{"formula": "Mn", "sg": "Fm-3m", "case": "(110) surface, 12.4 Å film", "xc": "WC", "remark": "doubtful", "density of states within about 0.2 eV of the Fermi level [states/eV per atom]": 1.475}
{"formula": "Al3 As5 Ga3 Sb1", "sg": "P1, triclinic", "case": "neutral H in an interstitial position, 24-site supercell, all Δμ = 0 relative to the elemental phases", "xc": "DFT-PBE", "remark": "doubtful", "formation energy [eV]": 1.54}
{"formula": "Li1 Mg1 Sr4", "sg": "I422, tetragonal", "xc": "DFT-PBEsol", "lattice constant a [Å]": 8.585, "lattice constant c [Å]": 6.935}
{"formula": "Ge1 O8 Si2 Sn1", "sg": "Cmmm, orthorhombic", "xc": "DFT (LDA)", "calculated widest gap near the Fermi level [eV]": 1.946, "calculated gap between filled and empty levels [eV]": 1.946}
{"formula": "SrAuSi3", "sg": "I4mm", "case": "(100) surface, 6.6 Å film", "xc": "DFT-PBEsol", "density of states within about 0.2 eV of the Fermi level [states/eV per atom]": 0.481}
{"formula": "Ge1 Ni1 Pt1 Si1", "sg": "P21/m, monoclinic", "case": "neutral Ge on the Pt site, 32-site supercell, all Δμ = 0 relative to the elemental phases", "xc": "DFT-PBE", "formation energy [eV]": 2.59}
{"formula": "(1 1 0)-oriented B2 Fe3 Ni1 surface", "sg": "Fmm2, orthorhombic", "case": "film thickness 3.5 Å", "xc": "DFT-PBE", "net magnetic moment [μB per atom]": 1.09}
{"formula": "ZrTiO4", "sg": "C2/m", "case": "(001) surface, 19.4 Å film", "xc": "PET-MAD-S 1.6 (machine-learned potential)", "surface energy [J/m²]": 1.33}